Computed values

crystal, system, functional, remark, result
TiN(100) (clean surface), "surface Ti atom (bonded to 5 N, and to Si of the adsorbate; level with the adsorbate-free surface's top heavy atom) beside the adsorbed product of the step Si2H6 → SiH3* + SiH3*, adsorbate coverage of 0.86 per nm²", r²SCAN ΔSCF on r²SCAN+rVV10 geometries, "its lab check passed, but had no case like this; the product may have lower forms", ΔBE(Ti 2p3/2) vs. the substrate peak -0.04 eV; Ti 2p3/2 initial-state shift vs. the substrate line -0.02 eV; ΔBE_final(Ti 2p3/2) vs. substrate peak -0.02 eV
hydroxylated (1̄11) face of monoclinic-phase HfO₂ bearing 2.3 terminal and 2.3 bridging OH groups per square nanometer, "Ti atom (bonded to 4 O, and to O of the surface) of intact adsorbed Ti(OMe)4, adsorbate coverage of 0.76 per nm²", HSE06 ΔSCF on r²SCAN+rVV10 geometries, "not checked against measurements; a bond of the surface opens; less sure, as electrons probably drifted into a level that the hole pulls down; less sure for a transition metal in a compound", core-level Ti 2p3/2 binding-energy shift (relative to Ti bonded to 4 O in gaseous Ti(OMe)4) 0.74 eV
"hydroxylated anatase TiO2(001), with 4.7 terminal OH per nm²", "surface Ti atom (bonded to 5 O, and to N of the adsorbate; 1.6 Å below the adsorbate-free surface's top heavy atom) beside intact adsorbed NH3, coverage 0.78 per nm²", HSE06 ΔSCF on r²SCAN+rVV10 geometries, "the real surface's full reconstruction is left out; at best metastable, as a reacted form is lower; less sure for a transition metal in a compound", ΔBE(Ti 2p3/2) vs. the substrate peak -0.13 eV